First-principles data

With DFT-r2SCAN, we obtain for an In atom (neighbours O at 2.11, 2.12, 2.13, 2.15 and 2.19 Å; nearest metal Zn at 2.89 Å; 3.03 Å from the defect) at an O vacancy holding two H (charge +1; as two H on metals; the missing O was bonded to 1 Ga and 2 Zn; nearest metals Ga at 1.9 Å, Zn at 2.0 Å, Zn at 2.2 Å, Zn at 3.2 Å and Ga at 3.3 Å) in amorphous multicomponent oxide with In, Ga and Zn cations in a mole ratio of 1:1:2 (remark: a learned potential made the glass; the structure isn't a minimum in HSE06; this method's Ga and In couplings were 30 to 70% too small in two measured radicals; the isotropic part lacks core polarization; this form is never the stable one in HSE06) an A<sub>iso</sub>(¹¹⁵In) of -31.7 MHz, a ¹¹⁵In hyperfine coupling tensor principal component (smallest in magnitude) of -30.3 MHz, a ¹¹⁵In HFCC (intermediate-magnitude principal component) of -31.9 MHz and a principal hyperfine parameter A<sub>ii</sub> of ¹¹⁵In (largest in magnitude) of -32.9 MHz.
Calculations on an In atom (neighbours O at 2.00, 2.07, 2.08, 2.21 and 2.22 Å; nearest metal Ga at 2.96 Å; 4.88 Å from the defect) at an O vacancy (charge +1; the missing O was bonded to 2 In and 1 Ga; nearest metals Ga at 1.9 Å, In at 2.0 Å, In at 2.5 Å, Ga at 3.3 Å and In at 3.7 Å) in low-density non-crystalline InGaZnO<sub>4</sub> (mass density 4.75 g/cm³) with LAK on r2SCAN geometries (remark: not checked against measurements; a learned potential made the glass; the isotropic part lacks core polarization; this form is never the stable one in HSE06) yield an A<sub>iso</sub>(¹¹⁵In) of 40.1 MHz, a ¹¹⁵In hyperfine coupling tensor principal component (smallest in magnitude) of 36.3 MHz, a ¹¹⁵In HFCC (intermediate-magnitude principal component) of 36.7 MHz and a principal hyperfine parameter A<sub>ii</sub> of ¹¹⁵In (largest in magnitude) of 47.2 MHz.
With LAK on r2SCAN geometries, we obtain for an In atom (neighbours O at 2.05, 2.05, 2.08 and 2.25 Å; nearest metal Ga at 3.03 Å; 1.97 Å from the defect) with the most spin in its sphere at an O vacancy (charge +1; the missing O was bonded to 3 In; nearest metals In at 2.0 Å, In at 2.0 Å, In at 2.4 Å, Ga at 3.2 Å and In at 3.5 Å) in amorphous indium gallium oxide with an atomic In:Ga ratio of 1:1 (remark: not checked against measurements; a learned potential made the glass; the isotropic part lacks core polarization; this form is never the stable one in HSE06) an A<sub>iso</sub>(¹¹⁵In) of 1949 MHz, a ¹¹⁵In hyperfine coupling tensor principal component (smallest in magnitude) of 1886 MHz, a ¹¹⁵In HFCC (intermediate-magnitude principal component) of 1889 MHz and a principal hyperfine parameter A<sub>ii</sub> of ¹¹⁵In (largest in magnitude) of 2071 MHz.
Calculations on an In atom (neighbours O at 2.08, 2.12, 2.23, 2.26, 2.27 and 2.31 Å; nearest metal In at 3.21 Å; 5.44 Å from the defect) at an O vacancy (charge +1; the missing O was bonded to 3 In and 1 Ga; nearest metals In at 2.1 Å, In at 2.1 Å, Ga at 2.4 Å, In at 2.6 Å and In at 3.6 Å) in amorphous indium gallium oxide with an atomic In:Ga ratio of 3:1 with DFT-r2SCAN (remark: not checked against measurements; a learned potential made the glass; it may ionize in a larger cell; this method's Ga and In couplings were 30 to 70% too small in two measured radicals; the isotropic part lacks core polarization; this form is never the stable one in HSE06) yield an A<sub>iso</sub>(¹¹⁵In) of 91.3 MHz, a ¹¹⁵In hyperfine coupling tensor principal component (smallest in magnitude) of 89.8 MHz, a ¹¹⁵In HFCC (intermediate-magnitude principal component) of 90.0 MHz and a principal hyperfine parameter A<sub>ii</sub> of ¹¹⁵In (largest in magnitude) of 94.1 MHz.
Calculations on an In atom (neighbours O at 2.08, 2.08, 2.18, 2.18 and 2.55 Å; nearest metal Zn at 3.18 Å; 4.01 Å from the defect) at an O vacancy (charge +1; the missing O was bonded to 3 In and 1 Ga; nearest metals In at 1.9 Å, In at 2.0 Å, Ga at 2.4 Å, In at 2.8 Å and Zn at 3.3 Å) in amorphous multicomponent oxide with In, Ga and Zn cations in a mole ratio of 2:1:1 with HSE06 on r2SCAN geometries (remark: not checked against measurements; a learned potential made the glass; it may ionize in a larger cell; this method's Ga and In couplings were 30 to 70% too small in two measured radicals; the isotropic part lacks core polarization; this form is never the stable one in HSE06) yield an A<sub>iso</sub>(¹¹⁵In) of 88.0 MHz, a ¹¹⁵In hyperfine coupling tensor principal component (smallest in magnitude) of 86.0 MHz, a ¹¹⁵In HFCC (intermediate-magnitude principal component) of 86.0 MHz and a principal hyperfine parameter A<sub>ii</sub> of ¹¹⁵In (largest in magnitude) of 91.0 MHz.
With LAK on r2SCAN geometries, we obtain for an In atom (neighbours O at 2.03, 2.09, 2.09 and 2.24 Å; nearest metal In at 3.15 Å; 2.23 Å from the defect) at an O vacancy (charge +1; the missing O was bonded to 3 In and 1 Zn; nearest metals In at 2.2 Å, In at 2.2 Å, Zn at 2.7 Å, In at 2.8 Å and Zn at 3.7 Å) in amorphous multicomponent oxide with In, Ga and Zn cations in a mole ratio of 10:1:1 (remark: not checked against measurements; a learned potential made the glass; the isotropic part lacks core polarization; this form is never the stable one in HSE06) an A<sub>iso</sub>(¹¹⁵In) of 201 MHz, a ¹¹⁵In hyperfine coupling tensor principal component (smallest in magnitude) of 179 MHz, a ¹¹⁵In HFCC (intermediate-magnitude principal component) of 182 MHz and a principal hyperfine parameter A<sub>ii</sub> of ¹¹⁵In (largest in magnitude) of 242 MHz.
Calculations on an In atom (neighbours O at 2.15, 2.19, 2.20, 2.21, 2.21 and 2.29 Å; nearest metal Zn at 2.98 Å; 5.6 Å from the defect) at an O vacancy (charge +1; the missing O was bonded to 2 In and 1 Zn; nearest metals In at 2.0 Å, Zn at 2.1 Å, In at 2.3 Å, In at 3.1 Å and Zn at 3.8 Å) in amorphous indium zinc oxide with an atomic In:Zn ratio of 1:1 with DFT-r2SCAN (remark: not checked against measurements; a learned potential made the glass; it may ionize in a larger cell; this method's Ga and In couplings were 30 to 70% too small in two measured radicals; the isotropic part lacks core polarization; this form is never the stable one in HSE06) yield an A<sub>iso</sub>(¹¹⁵In) of 64.8 MHz, a ¹¹⁵In hyperfine coupling tensor principal component (smallest in magnitude) of 63.3 MHz, a ¹¹⁵In HFCC (intermediate-magnitude principal component) of 63.5 MHz and a principal hyperfine parameter A<sub>ii</sub> of ¹¹⁵In (largest in magnitude) of 67.5 MHz.
With LAK on r2SCAN geometries, we obtain for an In atom (neighbours O at 2.11, 2.12, 2.13, 2.13, 2.33 and 2.35 Å; nearest metal Ga at 3.06 Å; 3.94 Å from the defect) at interstitial H (charge 0; as H on metal; nearest metals Zn at 1.6 Å, Zn at 1.7 Å, Zn at 1.9 Å, Zn at 3.2 Å and Zn at 3.2 Å) in amorphous multicomponent oxide with In, Ga and Zn cations in a mole ratio of 2:1:3 (remark: a learned potential made the glass; the structure isn't a minimum in HSE06; the isotropic part lacks core polarization; this form is never the stable one in HSE06) an A<sub>iso</sub>(¹¹⁵In) of -73.0 MHz, a ¹¹⁵In hyperfine coupling tensor principal component (smallest in magnitude) of -66.0 MHz, a ¹¹⁵In HFCC (intermediate-magnitude principal component) of -76.0 MHz and a principal hyperfine parameter A<sub>ii</sub> of ¹¹⁵In (largest in magnitude) of -78.0 MHz.
Calculations on an In atom (neighbours O at 2.10, 2.11, 2.16, 2.16 and 2.20 Å; nearest metal In at 3.02 Å; 2.45 Å from the defect) at an O vacancy (charge +1; the missing O was bonded to 3 In and 1 Zn; nearest metals Zn at 2.0 Å, In at 2.1 Å, In at 2.5 Å, In at 3.0 Å and Zn at 3.6 Å) in amorphous multicomponent oxide with In, Ga and Zn cations in a mole ratio of 4:2:3 with HSE06 on r2SCAN geometries (remark: not checked against measurements; a learned potential made the glass; it may ionize in a larger cell; this method's Ga and In couplings were 30 to 70% too small in two measured radicals; the isotropic part lacks core polarization; this form is never the stable one in HSE06) yield an A<sub>iso</sub>(¹¹⁵In) of 234 MHz, a ¹¹⁵In hyperfine coupling tensor principal component (smallest in magnitude) of 225 MHz, a ¹¹⁵In HFCC (intermediate-magnitude principal component) of 225 MHz and a principal hyperfine parameter A<sub>ii</sub> of ¹¹⁵In (largest in magnitude) of 251 MHz.
Calculations on an In atom (neighbours O at 2.05, 2.11, 2.15, 2.18 and 2.40 Å; nearest metal In at 2.99 Å; 2.79 Å from the defect) at an O vacancy holding two H (charge +1; as two H on metals; the missing O was bonded to 2 In and 1 Ga; nearest metals Ga at 1.7 Å, In at 2.1 Å, Zn at 3.1 Å, In at 3.3 Å and Zn at 3.3 Å) in amorphous multicomponent oxide with In, Ga and Zn cations in a mole ratio of 5:1:6 with DFT-r2SCAN (remark: a learned potential made the glass; the structure isn't a minimum in HSE06; this method's Ga and In couplings were 30 to 70% too small in two measured radicals; the isotropic part lacks core polarization; this form is never the stable one in HSE06) yield an A<sub>iso</sub>(¹¹⁵In) of -47.8 MHz, a ¹¹⁵In hyperfine coupling tensor principal component (smallest in magnitude) of -46.0 MHz, a ¹¹⁵In HFCC (intermediate-magnitude principal component) of -47.1 MHz and a principal hyperfine parameter A<sub>ii</sub> of ¹¹⁵In (largest in magnitude) of -50.4 MHz.
With HSE06 on r2SCAN geometries, we obtain for an In atom (neighbours O at 2.14, 2.16, 2.18 and 2.22 Å; nearest metal Zn at 2.96 Å; 2.17 Å from the defect) at an O vacancy (charge +1; the missing O was bonded to 4 In; nearest metals In at 2.1 Å, In at 2.2 Å, In at 2.5 Å, In at 2.6 Å and In at 3.6 Å) in amorphous In-Ga-Zn oxide (In:Ga:Zn = 3:1:1) (remark: not checked against measurements; a learned potential made the glass; the structure isn't a minimum in HSE06; this method's Ga and In couplings were 30 to 70% too small in two measured radicals; the isotropic part lacks core polarization; this form is never the stable one in HSE06) an A<sub>iso</sub>(¹¹⁵In) of 1619 MHz, a ¹¹⁵In hyperfine coupling tensor principal component (smallest in magnitude) of 1571 MHz, a ¹¹⁵In HFCC (intermediate-magnitude principal component) of 1572 MHz and a principal hyperfine parameter A<sub>ii</sub> of ¹¹⁵In (largest in magnitude) of 1715 MHz.
Calculations on an In atom (neighbours O at 2.11, 2.13, 2.15, 2.21, 2.22 and 2.37 Å; nearest metal Ga at 3.05 Å; 4.21 Å from the defect) at interstitial H (charge 0; as H on metal; nearest metals Zn at 1.7 Å, Ga at 2.5 Å, In at 2.8 Å, Ga at 2.9 Å and In at 2.9 Å) in amorphous In-Ga-Zn oxide (In:Ga:Zn = 3:2:1) with LAK on r2SCAN geometries (remark: a learned potential made the glass; the isotropic part lacks core polarization; this form is never the stable one in HSE06) yield an A<sub>iso</sub>(¹¹⁵In) of -57.1 MHz, a ¹¹⁵In hyperfine coupling tensor principal component (smallest in magnitude) of -55.3 MHz, a ¹¹⁵In HFCC (intermediate-magnitude principal component) of -57.6 MHz and a principal hyperfine parameter A<sub>ii</sub> of ¹¹⁵In (largest in magnitude) of -58.3 MHz.
Calculations on an In atom (neighbours O at 2.04, 2.07, 2.10, 2.12 and 2.23 Å; nearest metal In at 3.19 Å; 2.45 Å from the defect) at an O vacancy (charge +1; the missing O was bonded to 3 In and 1 Zn; nearest metals In at 2.0 Å, In at 2.3 Å, Zn at 2.4 Å, In at 2.4 Å and Zn at 3.2 Å) in amorphous multicomponent oxide with In, Ga and Zn cations in a mole ratio of 4:1:1 with DFT-r2SCAN (remark: not checked against measurements; a learned potential made the glass; it may ionize in a larger cell; this method's Ga and In couplings were 30 to 70% too small in two measured radicals; the isotropic part lacks core polarization; this form is never the stable one in HSE06) yield an A<sub>iso</sub>(¹¹⁵In) of 113 MHz, a ¹¹⁵In hyperfine coupling tensor principal component (smallest in magnitude) of 111 MHz, a ¹¹⁵In HFCC (intermediate-magnitude principal component) of 111 MHz and a principal hyperfine parameter A<sub>ii</sub> of ¹¹⁵In (largest in magnitude) of 116 MHz.